Computed values

| Crystal | Symmetry | Functional | Remark | E_mix (ref. ZrTe2S and ZrTe2Se, both P21/m) [meV atom⁻¹] |
|---|---|---|---|---|
| Zr2Te4SeS | #6 | HSE12s | doubtful: it includes the strain energy of another functional's geometry | -1.300 |